First-principles data

When Bi₃SbS₃Te₃ (#160) (+2% strain along the [11̄00] axis, no transverse cell relaxation) is calculated with DFT (LDA), the electron band mass is 0.32 m₀. When Ba₂ScNbO₆ (#123) (under uniaxial strain of +2% in the [110] direction) is calculated with revTPSS (remark: doubtful), the electron band mass is 0.42 m₀. When CsRbZrF₆ (#164) (under uniaxial strain of -1.5% in the [11̄00] direction) is calculated with DFT (r2SCAN) (remark: doubtful: the result may have an error that comes from the set-up or the analysis), the electron band mass is 5.04 m₀. When delafossite CuRhO₂ (#166) is calculated with GLLB-SC, the electron band mass is 0.57 m₀. When ordered W₀.₅Mo₀.₅S₂ (#187) (+2.4% (0001) biaxial strain, out-of-plane dimension fixed) is calculated with vdW-DF, the electron band mass is 0.68 m₀. When ordered MoSe₀.₅S₁.₅ (#156) (+1.6% biaxial strain parallel to (0001)) is calculated with GFN1-xTB (tight binding) (remark: doubtful: it relaxed to a cell whose proportions differ from the given one's by over 8%), the electron band mass is 0.79 m₀. When Ba₂AsTaO₆ (#225) is calculated with DFT (LDA) (remark: doubtful), the electron band mass is 0.73 m₀. When KBiZr2O6 (C2/m) is calculated with DFT (PBE), the electron band mass is 1.33 m₀. When Li₂CaSiO₄ (lithium calcium silicate) (#121) is calculated with SCAN, the electron band mass is 0.50 m₀. When CsPbBrCl₂ (#123) (-3% biaxial strain parallel to (100)) is calculated with GLLB-SC (remark: doubtful: the result may have an error that comes from the set-up or the analysis), the electron band mass is 0.26 m₀. When ordered Mg₀.₅Cd₀.₅SnO₂ (#99) is calculated with r²SCAN+rVV10, the electron band mass is 0.40 m₀. When Ga2AlN3 (P3m1) (at 4 GPa) is calculated with DFT (PBEsol), the electron band mass is 0.23 m₀. We ran DFT (PBE) on HfZr3O8 (Pmmm) (at 9 GPa) and found that its electron band mass is 0.80 m₀. When In₃GaAl₂N₆ (#8) (-1% biaxial strain parallel to (100)) is calculated with DFT (PBE), the electron band mass is 0.13 m₀. We ran DFT (PBE) on a freestanding sheet of As₂SeS₂ (in-plane strain: -2%, biaxial) and found that its electron band mass is 1.15 m₀. We ran MS2 on SnSi3C4 (P-43m) and found that its electron band mass is 0.51 m₀.